DFT results

* the reactant complex of the gas-phase abstraction Co(tmeda)Cl2 + OH → Co(CH3N(CH3)CH2CHN(CH3)CH3)Cl2 + H2O, triplet; tmeda: tetramethylethylenediamine: ωB97X-D3(BJ) (remark: spin-contaminated) C-H distance (bond that the reaction breaks) 1.10 Å, C-H Mayer bond order (bond that the reaction breaks) 0.92, O-H distance (bond that the reaction forms) 3.72 Å, O-H Mayer bond order (bond that the reaction forms) 0.00
* first-order saddle point along the gas-phase abstraction path from Ga(C2H5)3 + CF3 to Ga(C2H4)(C2H5)2 + CHF3, doublet path: ωB97X-D3(BJ) C-H distance (breaking bond) 1.28 Å, C-H Mayer bond order (breaking bond) 0.64, C-H distance (forming bond) 1.45 Å, C-H Mayer bond order (forming bond) 0.41
* the reactant complex of the gas-phase abstraction Pt(CH3)2(cod) + O → Pt(cyclo[CH2CH2CHCHCH2CHCHCH])(CH3)2 + OH, triplet; cod: 1,5-cyclooctadiene: ωB97X-D3(BJ) C-H distance (bond that the reaction breaks) 1.10 Å, C-H Mayer bond order (bond that the reaction breaks) 0.92, O-H distance (bond that the reaction forms) 2.50 Å, O-H Mayer bond order (bond that the reaction forms) 0.00
* gas-phase abstraction Ni(tmeda)Cl2 + F → Ni(CH3N(CH3)CH2CHN(CH3)CH3)Cl2 + HF, tmeda: tetramethylethylenediamine: ωB97X-D3(BJ) C-H distance (reacting bond in the first reactant) 1.11 Å, C-H Mayer bond order (reacting bond in the first reactant) 0.93, Hirshfeld charge on the Ni in the first reactant 0.28 e, Hirshfeld charge on the C at the reaction site in the first reactant -0.02 e
* the reactant complex of the gas-phase abstraction W(CH3)6 + Cl → W(CH2)(CH3)5 + HCl, doublet: ωB97X-D3(BJ) C-H distance (bond that the reaction breaks) 1.22 Å, C-H Mayer bond order (bond that the reaction breaks) 0.60, Cl-H distance (bond that the reaction forms) 1.65 Å, Cl-H Mayer bond order (bond that the reaction forms) 0.39
* the gas-phase abstraction Al(CH3CH(CH3)O)(CH3)2 + H → Al(CH3CH(CH3)O)(CH2)(CH3) + H2: ωB97X-D3(BJ) C-H distance (reacting bond in the first reactant) 1.10 Å, C-H Mayer bond order (reacting bond in the first reactant) 0.93, Hirshfeld charge on the Al in the first reactant 0.61 e, Hirshfeld charge on the C at the reaction site in the first reactant -0.31 e
* first-order saddle point along the gas-phase abstraction path from Zn(C2H5)2 + CH3 to Zn(C2H4)(C2H5) + CH4, doublet path: ωB97X-D3(BJ) C-H distance (breaking bond) 1.29 Å, C-H Mayer bond order (breaking bond) 0.58, C-H distance (forming bond) 1.42 Å, C-H Mayer bond order (forming bond) 0.48
* reactant complex of the gas-phase abstraction Rh(EtCp)(CO)2 + CH3 → Rh(cyclo[C(CH2CH2)CHCHCHCH])(CO)2 + CH4, doublet: ωB97X-D3(BJ) C-H distance (bond that the reaction breaks) 1.10 Å, C-H Mayer bond order (bond that the reaction breaks) 0.97, C-H distance (bond that the reaction forms) 2.89 Å, C-H Mayer bond order (bond that the reaction forms) 0.02